Computed values

We ran PBEsol ΔSCF on r²SCAN+rVV10 geometries on a surface Rh atom (bonded to H and 9 Rh, and to Si of the adsorbate; 0.1 Å above the adsorbate-free surface's top heavy atom; one of 6 alike) beside reacted trisilylamine (split into H3NSi3 (on Rh) and 6 × H (on Rh)) on pristine Rh(111) (at a coverage of 1.01/nm²) (remark: its lab check passed, but had no case like this; other products may be lower) and found that its Rh 3d5/2 binding energy (referenced to the Fermi level, calibrated to one measured line) is 307.05 eV and its rhodium 3d5/2 core-electron binding energy shift (ΔCEBE) from the same level in the substrate is -0.17 eV.